Q: What does r2SCAN+rVV10 give for a surface Si atom (bonded to O, Si and Ge, and to C of the adsorbate; 1.5 Å below the adsorbate-free surface's top heavy atom) beside reacted hexafluorobutadiene (inserted into a surface Ge-Si bond) on Si0.5Ge0.5(100), with OH on each dimer's Si and H on its Ge, on alternate sides of the row (coverage 0.82 per nm²) (remark: one random arrangement of the alloy; other products may be lower)?
A: The bond distance R(Si–O) is 1.65 Å, the bond length d(Si-Si) is 2.35 Å, the bond distance R(Si–Ge) is 2.40 Å and the d(Si–C_ads) is 1.98 Å.